PBEsol run on InSc2Y3N6 in No. 156 finished: unit cell dimension a = 3.335 Å, c-axis lattice parameter = 16.14 Å, density ρ = 5.932 g/cm3, nearest-neighbor distance averaged over all atoms = 2.332 Å